DFT results

Compound & Space group & Functional & Remark & Ratio of bulk to shear moduli (K/G) & Speed of sound (longitudinal) [km/s] & Transverse speed of sound [km/s] & Mean sound velocity v$_m$ [km/s] & Debye characteristic temperature [K] & κ$_{ph}$,min [W m-1 K-1] \\
\hline
ScFe2Si2 & Pbcm & r²SCAN & - & 1.29 & 7.46 & 4.61 & 5.08 & 641 & 1.7 \\
YHf$_2$Zr$_3$N$_6$ & #12 & r²SCAN & metallic, and in good metals electrons carry most of the heat & 1.55 & 7.15 & 4.21 & 4.67 & 603 & 1.6 \\